Calculated properties

v2-sregTM predicts that a 2D sheet of SbAt3 in R-3 (3 monolayers) has an ionization energy of 5.75 eV.
PBEsol gives the (100) surface of Y3Cu2 in Cmmm (6.6 Å film) a work function of 3.20 eV.
r2SCAN gives a (100) slab of VRb2Cl3F in Immm (film thickness 10.5 Å) (remark: not the ground state) a maximum local spin moment of 2.391 μ_B.
PBEsol predicts that an Ag-on-Au substitution (Ag_{Au}) in Au2Pt3 in P-3m1 (1-in-14 replacement) has a DOS within ~0.4 eV of EF of 0.948 states/eV per atom.
PBEsol predicts that Pt3SO3 in R-3c has a computed E_gap of 0.00 eV.
HSE06 predicts that the neutral Te vacancy (V_{Te}) in La4As2TeS in Imma (simulation box of 32 atoms) has a DOS within ~0.4 eV of EF of 0.370 states/eV per atom.
r2SCAN predicts that a Mg-on-Ag substitution (Mg_{Ag}) in SnGa6Ag in P4/mmm (1-in-4 replacement) has an energy of substitution of -0.56 eV.
rev-vdW-DF2 gives RuW4Ta5 in P4/mmm a DOS within ~0.2 eV of EF of 0.508 states/eV per atom.
HSE12 gives the neutral S vacancy (V_{S}) (site 2 of 4) in a sheet of PtSn2S4Se2 (simulation box of 27 atoms) (remark: doubtful) an ionization energy of 6.09 eV.
r2SCAN predicts that a (100) slab of RbCs2I3 in Immm (film thickness 5.3 Å) has an electron affinity of 1.15 eV.
r2SCAN predicts that a (100) slab of Sc3As2Se in Immm (film thickness 7.6 Å) has a surface energy of 1.32 J/m2.
PBEsol gives a (001) slab of ordered Si0.5Ge0.5 in Pmma (H-terminated 16.6 Å slab) a computed minimum vertical band gap of 0.676 eV.
EAM (force field) gives a (11-20) slab of Zr3Mg in R-3m (film thickness 12.7 Å) a surface energy of 1.41 J/m2.
PBEsol predicts that MoNb2HfC4 in C2/m has a formation energy of -0.56 eV atom⁻¹.
r2SCAN+D3(BJ) gives a P-on-S substitution (P_{S}) (site 2 of 2) in Sn4HfS2Se8 in P3m1 (doped with 25% phosphorus) (remark: doubtful: the cells may differ in a second way, such as a distortion that only some of them made, so their differences needn't come from the stated change) a unit-cell parameter a of 3.805 Å, a lattice parameter c of 30.18 Å, a mean distance between the dopant and its 3 nearest neighbours of 2.499 Å and a change in cell volume per atom of -0.628 %.
HSE06 gives BiPu2Sb in P4/mmm a magnetization M of 2.52 μB/atom.
r2SCAN gives Pt5Zn3V in Imm2 a calculated density of 15.55 g/cc, an average nearest-neighbor distance ⟨dNN⟩ of 2.631 Å, an average distance d_avg from Zn to the 12 nearest atoms of 2.742 Å and an average distance d_avg from Pt to the 12 nearest atoms of 2.750 Å.
MS-PBEl gives the neutral Pt vacancy (V_{Pt}) in Sn4PdPtCa2 in Amm2 (simulation box of 32 atoms) a DOS within ~0.4 eV of EF of 0.362 states/eV per atom.
LDA gives ZnCd2MgO4 in Cmmm (remark: doubtful: it includes the strain energy of another functional's geometry) an enthalpy of mixing ΔH_mix from the Cmmm end members Cd3ZnO4 and Mg3ZnO4 of 91.08 meV atom⁻¹.
HSE06 gives Ge substituting for As in half-Heusler TiIrAs in F-43m (1 in 16) a computed maximum gap around the Fermi energy of 1.582 eV and a computed gap between the highest occupied and lowest unoccupied levels of 0.000 eV.
r2SCAN predicts that neutral Cu on the Ga site (Cu_{Ga}) (site 3 of 3) in Ga4Cu3IrSr2 in P-4m2 (30-atom cell, chemical potentials of the pure elements) has a formation energy E_f of 1.32 eV.
HSE12s predicts that a Co-on-Ni substitution (Co_{Ni}) in Ni3Pt in P63/mmc (1-in-18 replacement) (remark: doubtful: the cells may be in different spin or electronic states, so their differences needn't come from the stated change) has a DOS within ~0.4 eV of EF of 0.280 states/eV per atom, a spin polarization near the Fermi level of -41.32 %, a total magnetization of the cell of 23.05 μ_B and a maximum local spin moment of 2.512 μ_B.
PBEsol predicts that an Y-on-Zr substitution (Y_{Zr}) in InZrSb2 in Amm2 (1-in-6 replacement) has a DOS within ~0.4 eV of EF of 0.398 states/eV per atom.
HSE06 predicts that a (001) slab of WNb in P4/nmm (film thickness 19.4 Å) has a DOS within ~0.2 eV of EF of 0.693 states/eV per atom.
r2SCAN+D3(BJ)-ATM predicts that a (010) slab of In3Se2S2 in C2/m (film thickness 5.8 Å) has a work function of 5.53 eV.
SCAN gives MoNbTaP3 in P3m1 a DOS within ~0.4 eV of EF of 0.343 states/eV per atom.
r2SCAN+rVV10 predicts that Nb substituting for Mo in Na2MoO4 in Fddd (1 in 4) has an energy of substitution of 1.09 eV.
r2SCAN gives a (001) slab of Ti5CN4 in I4/mmm (film thickness 10.6 Å) a work function of 2.68 eV.
HSE12 gives OsRb2F6 in Fm-3m a maximum local spin moment of 1.689 μ_B.
HLE17 gives the (110) surface of CsKPdH2 in I4mm (9.0 Å film) an electron affinity of 1.56 eV.
N12 gives Mn substituting for Zn (site 1 of 2) in MgCd3Zn2O6 in Cm (1 in 4) (remark: doubtful: the moment doesn't fit the electron count, so bands are partly filled on this k-mesh) a computed maximum gap around the Fermi energy of 0.363 eV and a computed gap between the highest occupied and lowest unoccupied levels of 0.000 eV.
Stillinger-Weber (force field) gives CdZn7Hg2S4Se6 in Cm a shear modulus (VRH average) of 29.52 GPa, a Young's modulus (Voigt–Reuss–Hill average) of 78.15 GPa, a highest Γ-point phonon frequency of the simulation cell of 447.2 cm⁻¹, an enthalpy of mixing ΔH_mix from the R3m end members HgZn4S2Se3 and HgCd4S2Se3 of 1.981 meV atom⁻¹, a Poisson's ratio (Hill) of 0.324 and a speed of sound (longitudinal, polycrystalline) of 4.467 km s⁻¹.